{"compound": "hexagonal SnIrZr", "space_group": "P-62m", "system": "DFT-r2SCAN optimised crystal structure", "method": "LAK", "mean Fermi velocity v_F [×10⁵ m/s]": 6.69}
{"compound": "InGaZnO4", "space_group": "P2/m", "system": "N on O's site next to interstitial F, with its cations ordered, in its lowest form at each charge", "method": "DD-r²SCAN", "remark": "the pair may not be bound; not checked against measurements", "relaxation volume for q = -1, E_F at the VBM [Å³]": 8.2, "V_rel (q = -1, E_F = CBM) [Å³]": 4.6}
{"compound": "Si-substituted HfO2 (monoclinic, P21/c) with a Si cation fraction of 9.38%", "system": "zero stress, one Hf29Si3O64 special quasirandom structure (SQS)", "method": "HSE06 on r²SCAN+rVV10 geometries", "remark": "not checked against measurements; the monoclinic phase is strongly distorted", "calculated E_g (counting any defect levels) [eV]": 6.03}
{"compound": "gaseous SiF3(O2CH)", "system": "name: trifluoro(formato)silane", "method": "ωB97M-V//ωB97X-D3(BJ)", "O 2p weight in the hole orbital created by vertical ionization [%]": 87, "H 1s weight in the hole orbital created by vertical ionization [%]": 8, "root-mean-square radius of the orbital emptied on vertical ionisation [angstrom]": 1.3}